Computed values

formula; case; functional; remark; result
reaction Rh(CH2CHCHCH2)(Cp)* → Rh(CH2CHCHCH2)* + (Cp)* on Rh(111); -; harmonic transition-state theory on rev-vdW-DF2; "this method missed its lab check on barriers; an adsorbate's ring lies on the surface, and has nearly left its metal; the saddle has no imaginary mode on a rigid slab"; "log10 of the forward rate constant in s⁻¹ (200 °C) 12.3; log10 of the forward rate constant in s⁻¹ (300 °C) 12.3; log10 of the forward rate constant in s⁻¹ (400 °C) 12.3"
reaction Ru(chd)(CO)3* + O* → Ru(cyclo[CH2CHCHCHCHCH])(CO)3* + OH* on Ru(10-15) precovered with 5.9 O per nm²; 1.69 nm² cell, chd: 1,3-cyclohexadiene; harmonic transition-state theory on optB88-vdW//rev-vdW-DF2; "the same calculation in rev-vdW-DF2 missed its lab check on clean surfaces' barriers; a ligand is bound by another atom than usual; the layer rearranges into a higher form than its reference, and a lower one may exist; an adsorbed state may be short-lived; the search may have missed a lower arrangement of the layer; may be too fast, as any rise to the separated fragments isn't counted"; "log10 of the forward rate constant in s⁻¹ (200 °C, per site at unit coverages) -0.8; log10 of the forward rate constant in s⁻¹ (300 °C, per site at unit coverages) 1.6; log10 of the forward rate constant in s⁻¹ (400 °C, per site at unit coverages) 3.3"
H-elimination step cyclo[CCHCHCHCHCH]* → cyclo[CCCHCHCHCH]* + H* on an Ir(100) slab; -; harmonic transition-state theory on RPBE//rev-vdW-DF2; -; "log10 of the forward rate constant in s⁻¹ (200 °C) 11.6; log10 of the forward rate constant in s⁻¹ (300 °C) 11.9; log10 of the forward rate constant in s⁻¹ (400 °C) 12.2; log10 of the backward rate constant in s⁻¹ (300 °C, per site at unit coverages) 6.9"
surface reaction Mo((CH3)3CN)2(N(CH3)2)2* -> Mo(CH3C(CH2)(CH3)N)((CH3)3CN)(N(CH3)2)2* + H* on CO/Mo(321) at 5.4 CO per nm²; cell cross-section 1.67 nm^2; harmonic transition-state theory on rev-vdW-DF2; "this method missed its lab check on clean surfaces' barriers; may be too fast, as any rise to the separated fragments isn't counted"; "log10 of the forward rate constant in s⁻¹ (200 °C) 7.9; log10 of the forward rate constant in s⁻¹ (300 °C) 8.8; log10 of the forward rate constant in s⁻¹ (400 °C) 9.5; log10 of the reaction probability per collision from the gas (300 °C, if the layer doesn't block it) 0.0"